Calculated properties

According to LDA, cubic Pb2Pt [Fm-3m, #225] has a DOS within ~0.2 eV of E_F of 0.510 states/eV per atom, an average Fermi velocity of 8.649 10⁵ m/s, a Hill-averaged shear modulus G_H of 15.65 GPa, an E_Hill of 44.41 GPa, a C11 of 131.2 GPa and a C12 of 70.29 GPa.